HSE06 run on InB3O6 [C2] finished: ΔHf = -2.29 eV atom⁻¹
r2SCAN+rVV10 run on SiAs [P63/mmc] finished: ΔHf = -0.10 eV atom⁻¹
HSE06, as a correction to r2SCAN+rVV10 run on BiGeTe3(0001) slab [R-3], against: InP finished: HSE06 ionization potential = 5.12 eV, EA (HSE06) = 4.29 eV
r2SCAN run on ZnTi4N3 [P63/mmc] finished: modulus of rigidity = 125 GPa, Young's modulus (Y) = 310 GPa
r2SCAN+rVV10 run on BaAl2Te2Se2(011) slab [Cccm] finished: γ_surf = 0.32 J/m2
r2SCAN+rVV10 run on Ba2GeAs2 [P21/c] finished: average volume per atom = 31.2 Å³/atom
r2SCAN+rVV10 run on ordered Mg0.75Cd0.25Te(114) slab [P-4m2] finished: γ_surf = 0.45 J/m2
r2SCAN run on PdHf15N8 [Imm2] finished: calculated band gap = 0.00 eV
r2SCAN run on YZrN2 [R-3m] finished: ΔHf = -1.98 eV atom⁻¹
r2SCAN run on Rh2Bi3 [P63/mmc] finished: ΔHf = -0.11 eV atom⁻¹
r2SCAN run on ordered Mg0.25Zn0.75O [P-43m] finished: density = 5.00 g cm⁻³, energy above the lowest-energy combination of other phases = 37 meV/atom, cohesive energy = 4.10 eV atom⁻¹
PBEsol run on MgV47N24 [Cm] finished: bulk elastic modulus = 284 GPa
r2SCAN run on Ta4Ir(310) slab [I4/m] finished: γ_surf = 2.67 J/m2
LDA run on Sc4HfN4 [R-3m] finished: density = 6.20 g cm⁻³, energy above the lowest-energy combination of other phases = 22 meV/atom, electronic density of states at the Fermi level N(EF) = 0.33 per eV per atom
r2SCAN run on YNiGa4 [Cmcm] finished: average volume per atom = 16.8 Å³/atom
r2SCAN run on Cu2V2O7 [Fdd2] finished: ΔHf = -1.88 eV atom⁻¹
r2SCAN run on Zr3In [Pm-3m] finished: modulus of rigidity = 55 GPa, Young's modulus (Y) = 140 GPa
r2SCAN+rVV10 run on Ge3Te4(01-18) slab [R-3m] finished: γ_surf = 0.35 J/m2
r2SCAN run on CoTiO3 [R-3], (0001) surface finished: γ_surf = 0.95 J/m2
r2SCAN run on Pd7Au5 [C2/m], Cu_i defect finished: single-atom copper binding energy in the host = -2.15 eV, excess volume of the cell with one added Cu atom over the pristine cell = 20.9 Å3, change in total magnetic moment of the cell on adding one Cu atom = 0.00 Bohr magnetons
r2SCAN run on Ag8Al7TaO16 [P-3m1] finished: average volume per atom = 11.7 Å³/atom
r2SCAN run on SrCd2As2(10-11) slab [P-3m1] finished: γ_surf = 0.45 J/m2
r2SCAN run on Fe3Al3Si2 [P-1] finished: average volume per atom = 12.5 Å³/atom
r2SCAN+rVV10 run on Ni11Ge2Te4 [P4mm] finished: modulus of rigidity = 40 GPa, Young's modulus (Y) = 100 GPa
r2SCAN run on Dy2Er3S7 [C2/m] (remark: 4f moments left out) finished: net magnetic moment μ = 0.00 μ_B/atom
r2SCAN+rVV10 run on Rh2AgZn3 [P4/mmm] finished: bulk elastic modulus = 162 GPa
r2SCAN run on KLaTe4 [P4/nbm], elements: metals finished: lowest formation energy of an AB + BA antisite defect pair = 1.49 eV
r2SCANh run on rocksalt ScN finished: ΔHf = -2.21 eV atom⁻¹ [experiment: formation enthalpy -75 kcal/mol (298 K)]
PBEsol run on Ta2VB4 [Immm], (112) surface finished: electron work function = 4.48 eV
r2SCAN+rVV10 run on Cd3Bi4As2 [P-1] finished: net magnetic moment μ = 0.00 μ_B/atom
r2SCAN run on Na7Sr8Mn8PdH48 [P1] finished: ΔHf = -0.33 eV atom⁻¹
r2SCAN run on NbBO4 [I41/amd], (101) surface finished: energy of adsorption Ead of H bound to an anion = 0.27 eV